| Crystal | Symmetry | Method | Theoretical band gap with spin-orbit coupling [eV] |
|---|---|---|---|
| Pd4Au3Bi | I4/mmm | hybrid DFT (HSE06) | 0.00 |